Computed values

Sr₃RuSb₂O₆ in P-3m1 / r²SCAN / E_form -1.90 eV/atom
V₃Au₂(110) in I4/mmm, 6.5 Å slab / LDA / density of states within about 0.2 eV of the Fermi energy 0.751 states/eV per atom
Pd₇Au in Fm-3m / SevenNet-0 (machine-learned potential) / B_0 166 GPa
Mg₅HfAu₆(100) in C2/m, 13.9 Å slab / HISS / work function Φ 4.16 eV